Computed values

r2SCAN+rVV10 with HSE06 band edges predicts that A15 W(111) on top of tetragonal Sr₃SiO₅(101) (remark: this method failed a lab check: a barrier's change between two metals on one substrate) has an n-type SBH of 1.80 eV and a p-type SBH of 3.81 eV.

r2SCAN+rVV10 with HSE06 band edges gives cubic YSe(100) on top of cubic LaP(100) (remark: this method failed a lab check: a barrier's change between two metals on one substrate) an n-type SBH of -0.44 eV and a p-type SBH of 0.52 eV.

r2SCAN with hybrid band edges gives Ca₂La₂O₅ on a 4H-SiC substrate (remark: a learned potential made the glass; this method failed a lab check: barrier for electrons) a conduction band offset (barrier for electrons) of -0.136 eV.

r2SCAN with HSE06 band edges predicts that NbIr on Si(110) (remark: this method failed its lab check) has an n-type SBH of 0.55 eV and a p-type SBH of 0.57 eV.

r2SCAN with hybrid band edges gives Hf₀.₆Sn₀.₄O₂ on a GaN substrate (remark: a learned potential made the glass; this method failed a lab check: barrier for electrons) a conduction band offset (barrier for electrons) of 0.309 eV.

r2SCAN+rVV10 with HSE06 band edges predicts that AlB2-type ThNi₂(10-10) on top of trirutile ZnSb₂O₆(101) (remark: this method failed a lab check: a barrier's change between two metals on one substrate) has an n-type SBH of -0.77 eV and a p-type SBH of 3.58 eV.

r2SCAN+rVV10 with HSE06 band edges predicts that monolayer GeS on Zn(0001) (remark: this method failed a lab check: a barrier's change between two contacts, against spectra) has an n-type SBH of 0.946 eV and a p-type SBH of 1.453 eV.

r2SCAN with HSE06 band edges gives Zr2Ni on SiGe(110) (remark: this method failed its lab check) an n-type SBH of 0.60 eV and a p-type SBH of 0.43 eV.

r2SCAN with HSE06 band edges predicts that a ZrOs/β-Ga₂O₃(001) Schottky contact (remark: this method failed its lab check) has an n-type SBH of -0.16 eV and a p-type SBH of 4.35 eV.

r2SCAN with HSE06 band edges predicts that Be on InAlAs2(110) (remark: this method failed a lab check: a barrier's change between two contacts on one III–V crystal; this method failed a lab check: a barrier's change between two nitrides or other such compounds on Si or Ge) has an n-type SBH of 0.25 eV and a p-type SBH of 1.11 eV.

r2SCAN+rVV10 with HSE06 band edges predicts that Pt(111)/Al₂SiO₅(101) has an n-type SBH of 3.53 eV.

r2SCAN with HSE06 band edges gives an OsO₂/ZnO(10-10) Schottky contact (remark: this method failed its lab check) an n-type SBH of 0.93 eV and a p-type SBH of 1.57 eV.